First-principles data

Within r²SCAN+rVV10, atomic Cl adsorbed on clean Si(100)-p(2×2) with buckled dimers (θ = 0.85 nm⁻²) is found to have a shortest Cl-Si bond length between adsorbate and surface of 2.08 Å.

Within rev-vdW-DF2, atomic Cl adsorbed on bare NiSi(010), in the setting Pnma, whose b is the shortest axis (θ = 0.89 nm⁻²) (remark: may include a relaxation of the slab itself; the thin slab distorts; the surface is metastable, as it has a lower form) is found to have a shortest Cl-Si bond length between adsorbate and surface of 2.11 Å.

Within rev-vdW-DF2, atomic Cl adsorbed on Si-terminated CoSi2(111) precovered with 2.0 Co(Cp) per nm² (supercell area of 1.49 nm²) is found to have a minimum adsorbate–surface Cl–Si distance of 2.21 Å.

Within rev-vdW-DF2, Si-terminated PtSi(011) slab (axes b < a < c) carrying adsorbed CH3Cl is found to have a minimum adsorbate–surface Cl–Si distance of 2.60 Å, a r_max(C–H), adsorbate-internal bonds of 1.10 Å and an intramolecular C–Cl bond length of the adsorbed species of 1.81 Å.

Within rev-vdW-DF2, atomic Cl on Si-terminated IrSi(011) (axes b < a < c) is found to have a minimum adsorbate–surface Cl–Si distance of 2.09 Å.

the Si-precovered (16.6 adatoms/nm²) mixed Co/Si termination of CoSi(100) with one Cl adatom added (supercell area of 1.56 nm²) was studied in rev-vdW-DF2 (remark: the surface itself rearranges; the layer rearranges into a lower form than its reference), where its minimum adsorbate–surface Cl–Si distance equals 2.09 Å.

SiMe3Cl adsorbed on bare Si0.5Ge0.5(100), with buckled dimers (p(2×2)) (molecularly adsorbed at 0.82 per nm²) was studied in r²SCAN+rVV10 (remark: one random arrangement of the alloy; at best metastable, as a reacted form is lower in r2SCAN+rVV10), where its shortest Cl-Si bond length between adsorbate and surface equals 2.48 Å, its largest Si-Cl bond length change, adsorbed minus free molecule equals 0.078 Å and its largest Si-C bond length change, adsorbed minus free molecule equals -0.011 Å.

Nb(CH2)(CH3)2Cl2 on Si-terminated NbSi2(10-12) was studied in rev-vdW-DF2 (remark: a bond is so stretched that an adsorbate may be little more than its pieces; some starts fell apart, so it may be short-lived), where its minimum adsorbate–surface Cl–Si distance equals 2.26 Å, its r_max(Nb–C), adsorbate-internal bonds equals 2.27 Å, its intramolecular C–H bond length of the adsorbed species equals 1.17 Å and its r_max(Nb–Cl), adsorbate-internal bonds equals 2.66 Å.

Within rev-vdW-DF2, Cl atom adsorbed on Ru(0001) at a Si precoverage of 15.7 nm⁻² (supercell area of 1.02 nm²) (remark: the layer is metastable) is found to have a minimum adsorbate–surface Cl–Si distance of 2.10 Å.

Within rev-vdW-DF2, SiHCl2 on Si-terminated MnP-type RhSi(011), axes b < a < c (remark: some starts fell apart, so it may be short-lived) is found to have a minimum adsorbate–surface Cl–Si distance of 2.52 Å, a minimum adsorbate–surface Si–Rh distance of 2.30 Å, a minimum adsorbate–surface H–Rh distance of 1.89 Å, a r_max(Cl–Si), adsorbate-internal bonds of 2.21 Å and an intramolecular Si–H bond length of the adsorbed species of 1.60 Å.

atomic Cl adsorbed on Si-terminated tetragonal MoSi2(112) precovered with 9.7 N per nm² (1.24 nm² cell) was studied in rev-vdW-DF2 (remark: the surface itself rearranges; the layer has a lower arrangement that the search missed; may include a further rebuilding of the surface), where its minimum adsorbate–surface Cl–Si distance equals 2.06 Å.

atomic Cl on the Si-terminated C54-TiSi2(111) surface precovered with 18.4 Si atoms/nm² (supercell area of 1.36 nm²) was studied in rev-vdW-DF2 (remark: the surface itself rearranges; the layer rearranges into a lower form than its reference; an adsorbed state may be short-lived; the layer is metastable), where its minimum adsorbate–surface Cl–Si distance equals 2.09 Å.